With DFT (PBEsol), we obtain for K$_3$Cl$_2$Br in I4/mmm, no. 139 a calculated density of 2.317 g/cm^3, a ⟨d$_{NN}$⟩ of 3.126 angstrom, a lattice parameter a of 4.495 angstrom, a c of 19.02 angstrom and an average of the 6 shortest interatomic distances from the K site of 3.176 angstrom.